Al₅P₂As₃ in I4̄m2 by mBJ -> reciprocal of the direction-averaged inverse hole effective mass 0.391 m_0